At the r2SCAN with the gap of HSE06, with independent particles level, tetragonal ZrBi2O4S (P4/mmm) shows an imaginary refractive index k of the film at 248 nm of 1.98 and a thin-film refractive index (n) at λ = 248 nm of 3.33. At the r2SCAN level, orthorhombic VTaN3 (Pnma) shows a crystallographic density Dx of 10.03 g/cm3, an energy above the lowest-energy combination of other phases of 161 meV per atom, an energy of cohesion of 6.46 eV/atom and a N(EF) of 0.29 per eV per atom. According to r2SCANh, tetragonal Sn5TlIr4TiSc4Li5 (I-4) has a mean atomic volume of 17.0 Å3/atom. At the r2SCAN level, orthorhombic Ge4MoReN8 (Pmma) shows an energy width ΔE of the transparent range above the lowest plasmon resonance of 1.01 eV, a width of the photon-energy interval showing hyperbolic behaviour of 0.53 eV, a chroma C* of 4, a CIE L* of 56, a redness (a*) of 3 and a b* value of -2. At the HSE06 level, tetragonal InPt2Hf2As (I-42d) shows a calculated electronic band gap of 1.20 eV. According to r2SCAN+rVV10, from the Fermi surface, SnBi3Sb6 (R-3m) has a ⟨ħω_p⟩ of 1.79 eV. At the r2SCAN level, rhombohedral Al4Ga3 (R-3m) shows a mean atomic volume of 16.7 Å3/atom. According to r2SCAN, tetragonal K2SiN2 (I-42d) has a crystallographic density Dx of 2.78 g/cm3 and an energy of cohesion of 3.70 eV/atom. At the r2SCAN+rVV10 level, triclinic ErRbSbF7 (P-1) (remark: 4f moments left out) shows a total magnetic moment per atom of 0.00 μB/atom. At the r2SCAN+rVV10 level, TlNbO2F2 (Amm2) shows a crystallographic density Dx of 6.21 g/cm3 and an energy of cohesion of 5.47 eV/atom. According to r2SCAN, cubic Zr8N7 (Fm-3m) has a mean atomic volume of 12.9 Å3/atom. According to r2SCAN, Rb3Ca2VMo2O12 (C2) has a formation energy per atom of -2.60 eV/atom.